monoclinic hafnium dioxide in P21/c, Ti interstitial (Ti_i), charge +3, spin 1/2, about C1 symmetry, nucleus: Hf with 7 O at 2.02 to 2.27 Å and 1 Ti at 2.69 Å, 2.69 Å from the atom with the most spin by HSE06 (remark: hardly checked against measurements for such a metal; the isotropic part lacks core polarization) → principal ¹⁷⁷Hf hyperfine value (smallest in size) 0.16 MHz, principal ¹⁷⁷Hf hyperfine value (middle in size) -6.82 MHz, principal ¹⁷⁷Hf hyperfine value (largest in size) -7.73 MHz